{"compound": "CoNiGeSi₃(112̄0) slab", "space_group": "R3m", "system": "5.7-Å-thick slab", "method": "GGA-PBEsol", "E_vac − E_F [eV]": 4.9}
{"compound": "ordered Ta₀.₅Nb₀.₅N(112̄0) slab", "space_group": "P6̄m2", "system": "8.8-Å-thick slab", "method": "GGA-PBE", "E_vac − E_F [eV]": 3.8}
{"compound": "Li₃Cd intermetallic", "space_group": "Fm3̄m", "system": "(110) slab, 9.3-Å-thick slab", "method": "DFT-LDA", "E_vac − E_F [eV]": 3.0}
{"compound": "silver oxide (AgO)", "system": "slab cut parallel to the (101) plane, thickness ≈ 8 Å, Se substituted for the outermost O", "method": "HSE06 hybrid DFT", "remark": "doubtful: this k-mesh is coarse for a metal", "E_vac − E_F [eV]": 5.2}
{"compound": "NiAs-type NiBi", "space_group": "P63/mmc", "system": "(10-10) surface, 7.1 Å film", "method": "r2SCAN meta-GGA", "E_vac − E_F [eV]": 4.4}
{"compound": "NbV intermetallic", "system": "slab cut parallel to the (010) plane, roughly 14 Å in thickness, a {110} face of the cubic parent, outermost vanadium substituted with chromium", "method": "GGA-PBE", "E_vac − E_F [eV]": 4.4}
{"compound": "WPtNi intermetallic", "space_group": "Imm2", "system": "(010) slab, 7.5-Å-thick slab", "method": "GGA-PBEsol", "E_vac − E_F [eV]": 5.1}
{"compound": "iron cobalt silicide (FeCoSi₄)", "space_group": "R3̄m", "system": "(112̄0) slab, 7.6-Å-thick slab", "method": "GGA-PBEsol", "remark": "doubtful", "E_vac − E_F [eV]": 4.9}
{"compound": "tungsten vanadium oxide (WVO₄)", "space_group": "Cmmm", "system": "(010) slab, 13.7-Å-thick slab", "method": "GGA-PBE", "E_vac − E_F [eV]": 5.1}
{"compound": "MgLu", "space_group": "P-6m2", "system": "(11-20) surface, 6.5 Å film", "method": "GGA-PBEsol", "E_vac − E_F [eV]": 3.2}
{"compound": "AgAu", "space_group": "P4/mmm", "system": "(101) surface, 7.0 Å film", "method": "r2SCAN meta-GGA", "E_vac − E_F [eV]": 4.8}
{"compound": "ordered Al₁.₅Ga₀.₅PBr", "system": "two-dimensional structure", "method": "PBEsol+SOC", "remark": "doubtful", "E_vac − E_F [eV]": 4.7}
{"compound": "tantalum selenide (TaSe₂)", "system": "two-dimensional structure", "method": "r2SCAN meta-GGA", "E_vac − E_F [eV]": 5.5}
{"compound": "ordered Sn₀.₅Ge₀.₅Sb₂Te₄", "space_group": "Cm", "system": "two-dimensional structure, 2 layers thick", "method": "GGA-PBEsol", "remark": "doubtful", "E_vac − E_F [eV]": 4.2}
{"compound": "BaAl4", "space_group": "I4/mmm", "system": "(100) surface, 9.0 Å film", "method": "r2SCAN meta-GGA", "E_vac − E_F [eV]": 3.5}
{"compound": "TiWRh₂ intermetallic", "space_group": "P4/mmm", "system": "(110) slab, 9.8-Å-thick slab", "method": "GGA-PBEsol", "E_vac − E_F [eV]": 4.4}